Task: estimate the hybrid DFT (HSE06) result for SnPb6Si (space group P3m1).
Answer: density of states within about 0.2 eV of the Fermi level 0.229 states/eV per atom, shear modulus (Hill average) 14.02 GPa, Young's modulus (Hill average) 36.99 GPa, elastic constant C11 52.81 GPa, elastic constant C12 27.32 GPa and elastic constant C13 20.79 GPa

Task: estimate the PBEsol+SOC result for HfPd5 (space group Cmmm, No. 65) (on the lattice of VPd5).
Answer: density of states within about 0.2 eV of the Fermi level 0.462 states/eV per atom

Q: What does hybrid DFT (HSE06) give for Ir2PdZn4 (space group I4/mmm, No. 139)?
A: The density of states within about 0.2 eV of the Fermi level is 0.117 states/eV per atom, the shear modulus (Hill average) is 77.80 GPa, the Young's modulus (Hill average) is 201.1 GPa, the elastic constant C11 is 224.7 GPa, the elastic constant C12 is 127.5 GPa and the elastic constant C13 is 124.5 GPa.

Task: estimate the SCAN+rVV10 result for MgRh5 (space group R32, No. 155) (at 12 GPa).
Answer: density of states within about 0.2 eV of the Fermi level 1.237 states/eV per atom

Task: estimate the DFT (PBEsol) result for Ba2CuSe3 (space group Immm).
Answer: density of states within about 0.2 eV of the Fermi level 0.123 states/eV per atom, shear modulus (Hill average) 22.51 GPa, Young's modulus (Hill average) 57.75 GPa, Poisson's ratio (Hill average) 0.283, longitudinal speed of sound in a polycrystal 3.677 km/s and transverse speed of sound in a polycrystal 2.024 km/s

Task: estimate the PBEsol+SOC result for VRu2Zn (space group P4/mmm) (at 12 GPa).
Answer: density of states within about 0.2 eV of the Fermi level 0.653 states/eV per atom and mean Fermi velocity 3.517 10⁵ m/s

Q: What does DFT-LDA give for HfSnSe2Te2 (space group C2/m, No. 12)?
A: The density of states within about 0.2 eV of the Fermi level is 0.416 states/eV per atom.

Task: estimate the MVS result for PrIrPt (space group Imma, No. 74).
Answer: density of states within about 0.2 eV of the Fermi level 0.892 states/eV per atom, spin polarisation near the Fermi level 37.88 % and largest spin moment on one atom 2.017 μB

Q: What does DFT (PBEsol) give for CaZnAl (space group Imma, No. 74)?
A: The density of states within about 0.2 eV of the Fermi level is 0.440 states/eV per atom, the shear modulus (Hill average) is 41.90 GPa, the Young's modulus (Hill average) is 101.0 GPa, the Drude plasma energy (mean over directions) is 5.298 eV, the resistivity times mean free path, ρλ (mean over directions) is 12.63 10⁻¹⁶ Ω m² and the Poisson's ratio (Hill average) is 0.206.

Q: What does OFR2 give for Ta4Mo (space group R-3m, No. 166) (+1.5% uniaxial strain along [11-20])?
A: The density of states within about 0.2 eV of the Fermi level is 1.065 states/eV per atom, the energy relative to the unstrained cell is 1.993 meV/atom and the uniaxial stress, positive in tension is 2.647 GPa.

Task: estimate the LAK result for MgPbCdCuTe4 (space group P2/m, No. 10).
Answer: density of states within about 0.2 eV of the Fermi level 0.445 states/eV per atom

Task: estimate the DFT (r2SCAN) result for VTiSiC3 (space group P3m1, No. 156) (+2.4% shear strain between [11-20] and [1-100]).
Answer: density of states within about 0.2 eV of the Fermi level 0.397 states/eV per atom, energy relative to the unstrained cell 2.298 meV/atom and shear stress 2.662 GPa

Task: estimate the DFT (PBEsol) result for CaAuSi (space group P4/nmm, No. 129).
Answer: density of states within about 0.2 eV of the Fermi level 0.537 states/eV per atom, shear modulus (Hill average) 32.75 GPa, Young's modulus (Hill average) 84.57 GPa, elastic constant C11 109.5 GPa, elastic constant C12 33.11 GPa and elastic constant C13 55.04 GPa

Q: What does BLYP give for A15 V3Au (+1.6% biaxial strain in the (110) plane)?
A: The density of states within about 0.2 eV of the Fermi level is 1.883 states/eV per atom, the energy relative to the unstrained cell is 4.895 meV/atom and the mean in-plane stress, positive in tension is 3.286 GPa.

Q: What does r²SCAN+rVV10 give for ZrNi2P2 (space group P-3m1)?
A: The density of states within about 0.2 eV of the Fermi level is 0.713 states/eV per atom.

Task: estimate the HISS result for MnFe2Pt (space group R-3m, No. 166) (remark: not the ground state).
Answer: density of states within about 0.2 eV of the Fermi level 0.273 states/eV per atom, spin polarisation near the Fermi level -11.60 % and largest spin moment on one atom 4.247 μB

Task: estimate the DFT (PBEsol) result for ordered Zn0.75Mg0.25 (space group P63/mmc, No. 194).
Answer: density of states within about 0.2 eV of the Fermi level 0.241 states/eV per atom

Q: What does DFT (PBEsol) give for Sc2Sn (space group P63/mmc, No. 194)?
A: The density of states within about 0.2 eV of the Fermi level is 1.514 states/eV per atom, the shear modulus (Hill average) is 39.80 GPa, the Young's modulus (Hill average) is 102.1 GPa, the elastic constant C11 is 137.3 GPa, the elastic constant C12 is 80.32 GPa and the elastic constant C13 is 29.25 GPa.

Q: What does r²SCAN-L give for Al4NAs3 (space group Amm2, No. 38) (+1% biaxial strain in the (010) plane) (remark: doubtful: the average over energy may be far from the value at the Fermi level itself, and can even change the other way)?
A: The density of states within about 0.2 eV of the Fermi level is 0.097 states/eV per atom.

Task: estimate the DFT (r2SCAN) result for Pd2InHf (space group P4/mmm, No. 123).
Answer: density of states within about 0.2 eV of the Fermi level 0.471 states/eV per atom and mean Fermi velocity 4.511 10⁵ m/s

Task: estimate the DFT (PBEsol) result for CdSb2 (space group P-3m1, No. 164).
Answer: density of states within about 0.2 eV of the Fermi level 0.411 states/eV per atom, mean Fermi velocity 8.810 10⁵ m/s, Drude plasma energy (mean over directions) 6.585 eV, Drude plasma energy (in the basal plane) 6.584 eV, Drude plasma energy (along c) 6.586 eV and resistivity times mean free path, ρλ (mean over directions) 12.21 10⁻¹⁶ Ω m²

Task: estimate the r²SCAN+rVV10 result for Ti2Te (space group P63/mmc, No. 194).
Answer: density of states within about 0.2 eV of the Fermi level 0.689 states/eV per atom

Q: What does hybrid DFT (HSE06) give for NbF4 (space group I4/mmm, No. 139) (+2% uniaxial strain along [100])?
A: The density of states within about 0.2 eV of the Fermi level is 0.248 states/eV per atom.

Task: estimate the r²SCAN+rVV10 result for Zr2Pd4ZnAl (space group P-3m1, No. 164).
Answer: density of states within about 0.2 eV of the Fermi level 0.613 states/eV per atom